{"compound": "3C-SiC", "system": "interstitial B, charge +1, no free-carrier scattering, 1e20 defects/cm³", "method": "HSE06 (partly with r2SCAN force constants) + T-matrix and Boltzmann transport", "remark": "the same calculation in r2SCAN missed its lab check on dopants that give free carriers; the defect's scattering is probably a little low; may not be converged in the phonon mesh; from a small supercell, whose images affect the defect strongly", "κ_lat(200 K) [W/m·K]": 511, "κ_lat(400 K) [W/m·K]": 235, "κ_lat(600 K) [W/m·K]": 159}